Computed values

r²SCAN+rVV10 run on MgHg2CdS4 [I-42m] finished: specific heat at constant volume at 298 K = 0.275 J/(g K)
r²SCAN+SOC run on CaBiCuS3 [P21/m], holes (remark: The undoped crystal's own electrons and holes change the coefficient by 10 μV/K or more up to 10¹⁹ per cm³ at 600 K and up to 10²⁰ at 900 K, and the second set's often at heavier doping and lower temperature too. Those values, of which some even have their sign reversed, hang on the gap, and on giving electrons and holes the same relaxation time. r2SCAN usually makes a gap too narrow. HSE06 gives these bands a gap of 1.22 eV) finished: Seebeck coefficient S at T = 600 K and doping concentration 1e+18 cm⁻³ = 147 μV K⁻¹, Seebeck coefficient S at T = 600 K and doping concentration 1e+19 cm⁻³ = 460 μV K⁻¹, Seebeck coefficient S at T = 600 K and doping concentration 1e+20 cm⁻³ = 278 μV K⁻¹, Seebeck coefficient S at T = 600 K and doping concentration 1e+21 cm⁻³ = 61 μV K⁻¹
r²SCAN run on Sb6O7(SO4)2 [Ccc2] finished: computed minimum direct energy gap = 3.89 eV, computed band-gap energy (incl. SOC) = 3.78 eV
r²SCAN run on K2ThTeO6 [Fm-3m], 300 K finished: phononic part of the thermal conductivity = 6.2 W/mK, isotope-pure lattice thermal conductivity (LTC) = 6.2 W/mK, lattice thermal conductivity of a polycrystal with 100 nm grains = 4.8 W/mK, lattice thermal diffusivity α_L = 2.8 mm²/s, isochoric heat capacity Cv = 2.25 MJ/(m³ K), C_v-weighted anharmonic phonon linewidth as % of frequency = 1.7